PET-OMat-S (machine-learned potential) gives FeAs in P6₃/mmc (initial space group P63/mmc) an enthalpy of formation of -0.1 eV per atom. Experiment gives FeAs (westerveldite, Pnma) a formation enthalpy of -43.51 kJ/mol (298.15 K).
GGA-PBEsol gives NbTiN₂ in R3̄m an enthalpy of formation of -1.6 eV per atom.
DFT-LDA predicts that Pb₄HfGe₅ in I4̄ (remark: doubtful: it includes the strain energy of another functional's geometry) has an enthalpy of formation of 0.3 eV per atom.
r²SCAN gives ZrNbSiGe in Pmm2 an enthalpy of formation of -0.4 eV per atom.